According to PBE0@PBE, a (112̄0) slab of O₂SeY₂ (space group No. 164) (7.7 Å thick film) has a calculated lowest direct band-gap energy E_dir of 3.972 eV.
At the HSE06 level, a (010) slab of GeSb₂SnTe₅ (space group No. 8) (12.4 Å thick film) shows a calculated lowest direct band-gap energy E_dir of 0.910 eV.
According to PBEsol, the (100) surface of YSc2InN4 (space group I4/mmm) (11.6 Å film) has a calculated lowest direct band-gap energy E_dir of 0.896 eV.
At the LDA level, a sheet of CdCl2-type Br₂Cd (space group No. 166) (1L) shows a calculated lowest direct band-gap energy E_dir of 3.098 eV. When bulk Br2Cd (R-3m) is measured, the band gap is 4.5 eV.